DFT results

crystal  symmetry  system  theory  result
tetragonal Ag2BeSnTe4  I-42m  interstitial fluorine (F_i)  r2SCAN+rVV10  binding energy for single-F insertion 3.38 eV; change in cell volume induced by one extra fluorine atom 6.9 Å^3; change in total magnetization of the cell upon insertion of one F atom 0.00 μB
monoclinic Cs2Pb2Se3  C2/c  neutral selenium vacancy (VSe)  r2SCAN+rVV10  change in net magnetic moment per vacancy 0.00 μB
hexagonal Nd5GaBi3(21-30) slab  P63/mcm  -  r2SCAN+rVV10  workfunction 3.52 eV
hexagonal ThNi2Al3(10-10) slab  P6/mmm  spin-unpolarized  DFT (r2SCAN)  surface energy γ 1.57 J/m²